Calculated properties

We ran LDA on Sb4S3 [R-3m] (-0.5% biaxial strain in the (0001) plane) and found that its calculated band gap is 0.00 eV.